Simulation summary

SrGa$_{2}$O$_{4}$ [P2$_{1}$/c], La dopant on a Sr site, site 4e at 0.2 0.15 0.2; r2SCAN with HSE06 band edges; trap level E$_{t}$ − E$_{v}$ (+/0) 4.49 eV; trap depth E$_{c}$ − E$_{t}$ (+/0) 0.04 eV
chalcopyrite-ordered In$_{0.5}$Ga$_{0.5}$As(110) surface, terminated by As over InGa, from the bulk band edges; r2SCAN+rVV10; E$_{vac}$ − E$_{CBM}$ 4.59 eV
KErTe2 [R-3m], (10-11) surface, ending in half a plane of K over Te; r2SCAN+rVV10; surface energy per unit area 0.56 J/m2
Gd$_{3}$NbO$_{7}$(102) surface [P$\bar{1}$], terminated by O over O and O; DFT-r2SCAN; sphere-integrated magnetic moment of the topmost gadolinium atoms 6.82 μB
Ba$_{2}$FeO$_{3}$Br [P4/nmm]; r2SCAN+U+rVV10; net spin moment 0.00 μ_B/atom
CaZn$_{3}$(CO$_{3}$)$_{4}$(11$\bar{2}$3) surface [R32], terminated by half a plane of O over C (out of ZnC$_{2}$), Ca, half a plane of O, O, O, half a plane of Zn, C, 2 O, 2 O (out of 3 O) and ZnC$_{2}$, from the bulk band edges; DFT-HSE06; E$_{vac}$ − E$_{CBM}$ 1.36 eV
wurtzite AlN [P63mc], Ca on Al's site next to S on N's site; DFT-r2SCAN (remark: at or just beyond a band edge in HSE06); trap level E$_{t}$ − E$_{v}$ (0/-) 4.98 eV
monoclinic HfO$_{2}$, Y–Li complex (Y$_\text{Hf}$–Li$_\text{i}$); DFT-HSE06 (remark: some electrons of Y_Hf–Li_i(-2) may be the host's own; some electrons of Li_i(-1) may be the host's own); E$_{b}$ (energy released on pairing) for Y$_\text{Hf}$ (q = -1) + Li$_\text{i}$ (q = -1) → (Y$_\text{Hf}$-Li$_\text{i}$) (q = -2) -0.07 eV
In2Te5(I) [Cc], Te vacancy, site 4a at 0.49 0.27 0.74; r2SCAN+rVV10 with HSE06 band edges (remark: further charges may be stable); ZPL energy for hole capture by the -1 charge state 0.96 eV; relaxation energy for hole capture in charge state -1 0.33 eV; ⟨ħω⟩ (h⁺ capture, initial q = -1) 9 meV; lower bound on the Huang–Rhys factor S for hole capture in charge state -1 37.4; classical barrier for nonradiative hole capture in charge state -1 0.30 eV; luminescence band maximum for radiative capture of a hole by the defect with charge -1 0.63 eV
Sr$_{3}$Mg$_{2}$Cu$_{2}$As$_{4}$ [P$\bar{3}$m1], Cu-on-Mg antisite defect, in the growth that favours it most; r2SCAN with HSE06 band edges; defect formation enthalpy with the Fermi energy at midgap -0.16 eV
ordered Sn$_{0.25}$Ge$_{0.75}$O$_{2}$ [Immm], Ce dopant on a Sn site, in the growth that favours it most; r2SCAN with HSE06 band edges; formation energy (charge 0, Fermi level at VBM) 2.67 eV
CsOH·3H$_{2}$O [P2$_{1}$/c], Cl dopant on an O site, site 4e at 0.0 0.71 0.1, in the growth that favours it most; r2SCAN+rVV10 with HSE06 band edges; formation energy (charge +1, Fermi level at VBM) -2.33 eV; formation energy (charge -1, Fermi level at VBM) 6.10 eV